Simulation summary

compound & space group & system & theory & result \\
\hline
K1 Mo1 O6 V1 & Pnma, orthorhombic & pair: Mo V & a learned potential & lowest two-atom swap energy from a machine-learned potential (MLIP-relaxed cells, no DFT relaxation) 0.07 eV; MLIP energy of the most stable alternative ordering relative to the crystal (smallest cells, or any cell if clearly below the crystal, relaxed with the MLIP but not DFT) 7 meV atom⁻¹ \\
Cu1 Ge24 Ir1 P6 Si32 & P1, triclinic & - & r2SCAN & shear elastic modulus 55 GPa; elastic modulus 136 GPa \\
Fe7 Ga1 & I4/mmm, tetragonal & (100) slab, slab: large & RPBE & fluorine adsorption energy calculated with the RPBE functional -0.913 eV \\
chalcopyrite copper indium diselenide & - & S$_{\mathrm{i}}$ defect & the study of a defect (r2SCAN, against HSE06's band edges) & E$_f$(defect) at E$_F$ = (E$_V$ + E$_C$)/2 for the most favorable chemical potentials 1.80 eV; ΔE$_f$ of the interstitial (E$_F$ at mid-gap, μ of the pure element) 1.63 eV \\
Cd1 Cl1 O3 V1 & Pnma, orthorhombic & (100) slab & HSE06, as a correction to r2SCAN+rVV10 & ionization energy (HSE06) 9.54 eV; electron affinity (EA) from the HSE06 hybrid functional 5.46 eV \\
N4 Ti1 Y4 & R-3m, rhombohedral & - & r2SCAN & net magnetization 0.00 μB per atom \\
Ba5 O4 & I4/m, tetragonal & (310) slab & r2SCAN & surface energy 0.32 J/m² \\
LiHgAsO4 & I-4 & - & r2SCAN & enthalpy of formation -1.34 eV per atom \\
Sb3 Te4 & R-3m, rhombohedral & no spin & r2SCAN+rVV10 & enthalpy of formation -0.06 eV per atom \\
bismuth copper oxysulfide & P4/nmm, tetragonal & - & r2SCAN+rVV10 & net magnetization 0.00 μB per atom \\
Cu1 In2 Li1 Te4 & I-4, tetragonal & - & r2SCAN+rVV10 & elongation of the Wulff polyhedron 1.15; equilibrium crystal shape (ECS) flatness 1; percentage area of the main crystallographic form in the equilibrium habit 47 %; surface energy weighted by Wulff facet area fractions 0.468 J/m²; formation energy E$_f$ of 5 nm NPs -0.415 eV per atom; sphericity of the Wulff shape 0.93 \\
Ba1 Ni4 P4 Sc1 & P4/mmm, tetragonal & - & r2SCAN & density ρ 5.78 g/cm³; energy relative to competing phases 27 meV atom⁻¹; atomisation energy per atom 4.76 eV per atom; D(E$_F$) 0.56 per eV per atom \\